Computed values

With HSE06+D3, we obtain for CdSbO2F (P21/m) (+1% uniaxial strain along [010]) a V/N of 15.6 Å³ per atom.